First-principles data

Within r2SCAN, Si-site Sc at the 30° C-core Shockley partial in CSi (space group F-43m) (Burgers vector 1/6⟨112⟩, line along ⟨110⟩, glide plane (111), core structure: glide set, with its core atoms paired along the line, one defect per 12.3 Å of line) (remark: not checked against measurements) is found to have an ε(0/-1) − E_VBM,bulk at the core of 0.76 eV and a bulk defect level (0/-1) above Ev of 0.31 eV.